Simulation summary

(001)-oriented rock salt GeC surface, slab thickness = 6.5 Å | revPBE | computed band gap E_g: 0.0 eV
InSc2N3 (#71) | SevenNet-0 (machine-learned potential) | enthalpy of formation: -1.2 eV/atom
(110)-oriented GaAlN2 surface (#123), slab thickness = 8.3 Å | PBEsol | CBM depth below vacuum: 3.4 eV
ZrMoN2 (P-6m2) | PBEsol | elastic constant C33: 439.7 GPa | elastic constant C44: 147.4 GPa | Poisson's ratio ν_H in the Hill approximation: 0.304